DFT results

Crystal, System, Functional, Remark, Result
SiO2(101) (α-cristobalite) with a surface hydroxyl density of 4.9 nm⁻² in the form of single silanols, "etch step (*NH)3SiF + HF(g) + HF(g) → (*NH)2SiF2 + *NH2 + HF(g) (HF breaking the Si-N back bond, with a second HF as the proton's relay; NH in place of three of the site's O neighbours), simulation cell with a 1.63 nm² cross-section parallel to the surface", rev-vdW-DF2//r2SCAN+rVV10, not checked against measurements; a better way to the gas may need less, E_des(product) 0.51 eV
β-Si3N4(0001) with NH2 and NH coverages of 6.0 and 6.0 nm⁻², "etch step (*N)2(*NH)SiCl + HCl(g) + H2O(g) → (*N)(*NH)SiCl2 + *NH + H2O(g) (HCl breaking the Si-N back bond (to *N), with H2O as the proton's relay), computational cell spanning 1.50 nm² in the surface plane", r2SCAN+rVV10, not checked against measurements; a better way to the gas may need less, E_des of the gaseous product 0.52 eV